formula  space group  case  functional  remark  energy of formation [eV]
Ca$_2$Ag  I4/mcm  neutral Ca vacancy, Ag-rich environment, 24 atoms per supercell  r2SCAN meta-GGA  -  1.1
Ta$_3$Mn$_7$FeAl  P3m1  neutral Ta vacancy (next to 3 Al, 3 Fe, 9 Mn and 1 Ta), 36-site supercell, all Δμ = 0 relative to the elemental phases  DFT (PBEsol)  -  4.3
TaC (tantalum monocarbide)  I4/mmm  neutral interstitial N, -1.6% biaxial (001) strain, 32-atom supercell, C-rich conditions  DFT (PBEsol)  -  4.4
ScGa$_2$AlN$_4$  Cmmm  neutral Al vacancy, 32-site supercell, all Δμ = 0 relative to the elemental phases  r2SCAN+D3(BJ)-ATM  -  9.0
NiB (nickel monoboride)  C2/c  neutral B-on-Ni antisite defect, B-rich environment, 32 atoms per supercell  PET-OMAD-S (machine-learned potential)  -  1.9
Sn2GeSi  Ama2  neutral Ge vacancy, 32-atom cell, from the pure elements  DFT (PBEsol)  -  0.0
Cd$_4$Hg$_2$Se$_3$Te$_3$  P3m1  neutral native Te interstitial, 36-site supercell, all Δμ = 0 relative to the elemental phases  WC  doubtful: it includes the strain energy of another functional's geometry  1.5
PtAu$_8$Ag$_6$  R$\bar{3}$  neutral Ag-on-Au antisite defect (next to 6 Ag and 7 Au), 30-site supercell, all Δμ = 0 relative to the elemental phases  r2SCAN meta-GGA  -  0.0